formula  space group  case  theory  result
LiGaZrSn2Ta2O13  P21  -  DFT-HSE06  net magnetization 0.00 μB/atom
Cu₃RbSe₂  #164  -  DFT-r2SCAN  calculated VBM–CBM gap 1.50 eV
Li₅Nb₈O₁₆  #164  -  DFT-r2SCAN  cell volume per atom 10.8 Å³ per atom
InO₃Pa  #160  -  r2SCAN+rVV10  ΔH_f -2.87 eV per atom
MgCdTe2  R3m  -  HSE06+D3  cell volume per atom 32.9 Å³ per atom
MnO₄Sc₂(1 0 0) surface  #227  -  r2SCAN+U  E_vac − E_VBM 4.60 eV
F₃₂Ge₆SnTcTi₄  #8  -  r2SCAN+rVV10  ΔH_f -2.84 eV per atom
Ca₂O₁₀PbSi₂Sn  #2  V_{O}×, O-rich  DFT-r2SCAN  formation energy 1.52 eV